DFT results

We ran DFT (PBEsol) on the Ge_Ga defect in zinc-blende gallium bismuthide (F4̄3m) (1 out of 16) and found that its D(E) averaged from about 0.4 eV below to about 0.4 eV above E_F is 0.135 states/eV per atom.

When the P_O defect in rock-salt magnesium oxide (1 out of 16) is calculated with r2SCAN+D4, the cell spin magnetic moment is 1 Bohr magnetons and the highest spin moment of any atom is 0.330 Bohr magnetons.

When the C_N defect (site 4 of 4) in YSc₂N₃ (P2/m) (1 out of 12) is calculated with DFT (PBEsol), the computed HOMO-LUMO gap is 0.000 eV.

When the (112̄0) ordered Ge₀.₇₅Sn₀.₂₅ surface (P3m1) (6.2-Å-thick slab passivated with hydrogen) is calculated with PET-OMat-S (machine-learned potential), the surface energy referenced to the bulk and molecular H₂ is 0.262 J/m².

We ran PBE0 on N substituting for O (site 5 of 6) in SnSiO4 (P2) (8.33% N) and found that its computed HOMO-LUMO gap is 3.194 eV, its cell spin magnetic moment is 1 Bohr magnetons and its highest spin moment of any atom is 0.595 Bohr magnetons.

We ran DFT (LDA) on a neutral Mo-on-Te antisite (site 2 of 4) in WMo3Te8 (Pmm2) (24-atom cell) and found that its computed widest band gap in the vicinity of the Fermi level is 0.203 eV and its computed HOMO-LUMO gap is 0.000 eV.

We ran DFT (PBEsol) on the neutral Va_Si defect in NbSiP (P4/nmm) (24-atom supercell) and found that its average displacement of first-nearest-neighbor atoms away from the defect site is -0.040 angstrom and its largest displacement of a host atom is 0.114 angstrom.

We ran PET-OMAD-S (machine-learned potential) on the (11-20) surface of PbSnSSe (R3m) (8.4 Å film) and found that its surface energy per unit area is 0.29 J/m².

When Ga substituting for Li (next to 4 Li, 1 Na and 3 Sc) in NaLi6Sc (R-3m) (1 in 24) is calculated with DFT (PBEsol), the D(E) averaged from about 0.4 eV below to about 0.4 eV above E_F is 0.731 states/eV per atom.

When the N_S defect in a sheet of WSSe (1 out of 12) is calculated with DFT (PBEsol), the substitution energy is 1.66 eV.

When In substituting for Sn in Au5Sn (R32) (1 in 4) is calculated with DFT (LDA), the unit-cell parameter a is 5.008 angstrom, the c-axis lattice parameter is 14.43 angstrom, the mean distance between the dopant and its 12 nearest neighbours is 2.902 angstrom and the ΔV/V (per-atom volumes) is -0.414 %.

When the N_O defect (site 2 of 3) in ε-molybdenum trioxide (1 out of 24) is calculated with rVV10, the substitution energy is 4.49 eV.